Ge5Si9 (space group C2), +1.6% biaxial strain in the (001) plane; GFN1-xTB (tight binding) (remark: doubtful: the gap is so narrow that the bands may be inverted); direction-averaged hole mass mh (harmonic mean) 0.250 m_e